Simulation summary

## the reaction Ir(C2H4)2(Cp)* → Ir(cyclo[CCHCHCHCH])(C2H4)2* + H* on Ir(211) precovered with 7.7 O per nm², 1.82 nm² cell
RPBE//rev-vdW-DF2 results
remark: any barrier to entering the layer is left out
energy of the transition state relative to the gas-phase reactant: 1.10 eV